DFT results

crystal; symmetry; functional; remark; mixing energy relative to NiIn2 and NiSn2 in the I4/mcm structure [meV atom⁻¹]
orthorhombic Ni4InSn7; Amm2, orthorhombic; DFT (PBEsol); doubtful; -9.960